Computed values

| compound | symmetry | case | method | remark | result |
|---|---|---|---|---|---|
| (100)-oriented GaCuSrSi₂ surface | I4̄m2 | t_film = 6.4 Å | DFT (r2SCAN) | - | surface energy σ 0.82 J m-2 |
| BeZn4Se3Te2 | Imm2 | - | MS-PBEl | doubtful: it includes the strain energy of another functional's geometry | ΔEf -0.55 eV/atom |
| Mn₂RhVSe₈ | P1̄ | - | rev-vdW-DF2 | - | ΔEf -0.48 eV/atom |
| Al₂Se₅ | C2/m | sheet, 2L | DFT (r2SCAN) | - | mh* (harmonic average over directions) 0.833 m0 |
| Al₂In₄P₅As | Cm | neutral V_{In} center (site 2 of 4), supercell of 48 atoms | hybrid DFT (HSE06) | - | computed widest band gap in the vicinity of the Fermi level 0.817 eV; computed highest occupied to lowest unoccupied eigenvalue gap 0.634 eV; total spin moment ms of the cell 3 μ_B; highest spin magnetic moment among all atomic sites 0.460 μ_B |
| Hf₄Ca₃SrSb₈ | R3̄m | - | SCAN+rVV10 | doubtful: it includes the strain energy of another functional's geometry | ΔH_mix relative to CaHfSb₂ (R3̄m) and SrHfSb₂ (R3̄m) 4.390 meV per atom |
| Cs2PtF4Cl2 | I4/mmm | (100) surface, 13.9 Å film | DFT (r2SCAN) | - | surface energy σ 0.18 J m-2 |
| Ir2Ni | Pnma | (001) surface, 11.8 Å film | PET-OMat-S (machine-learned potential) | - | surface energy σ 2.30 J m-2 |
| (010)-oriented Ni₂Co₂Ru₃ surface | Cm | t_film = 3.9 Å | DFT-PBEsol | - | total magnetic moment per atom 0.44 μB per atom |
| HfZrS3Te | P-3m1 | Br substituting for S (site 3 of 3), 1 in 18 | MACE-MPA-0 (machine-learned potential) | doubtful: it includes the strain energy of another functional's geometry | substitution energy E_sub 0.16 eV |
| IrFeCa₂O₆ | C2/m | Sn_{Ir} center, 1-in-4 replacement | DFT-PBEsol | not the ground state | DOS within ~0.4 eV of EF 0.529 states/eV per atom; spin polarization P close to the Fermi level -41.33 %; total spin moment ms of the cell 10.96 μ_B; highest spin magnetic moment among all atomic sites 1.926 μ_B |
| SrSiAs₂O₈ | C2/m | - | r²SCAN+D4 | - | average electron effective mass 0.47 m0 |
| CoRuVMg | F4̄3m | neutral Mg_{Co} center, 32-atom supercell, elemental reference states | MACE-MPA-0 (machine-learned potential) | - | ΔEf 0.90 eV |
| ScZnCrO4 | Imma | neutral Zn-on-Cr antisite, 28-atom cell | DFT (r2SCAN) | - | mean outward relaxation of the nearest neighbours around the defect 0.094 angstrom; max. displacement of host atoms 0.117 angstrom |
| (001)-oriented TlAt surface | Fm3̄m | t_film = 3.5 Å | DFT-PBEsol | - | EA 2.95 eV |
| (100)-oriented PdBaP surface | I4₁md | t_film = 10.9 Å | DFT (r2SCAN) | - | electron work function 2.86 eV |